{"compound": "K2LaYO4", "space_group": "P2/m", "system": "+1.12% shear strain between [010] and [001]", "method": "DFT (LDA)", "calculated smallest direct gap [eV]": 3.452}
{"compound": "Li5LaF8", "space_group": "I-4m2", "method": "r2SCANh+SOC", "calculated smallest direct gap [eV]": 9.329}
{"compound": "Mg3SSe2", "space_group": "Immm", "method": "r2SCAN-L", "calculated smallest direct gap [eV]": 2.488}
{"compound": "NaCl-type CdS", "method": "GW (G0W0 from HSE06)", "calculated smallest direct gap [eV]": 2.932, "measured": "CdS (P63mc): band gap 2.4 eV (bulk)"}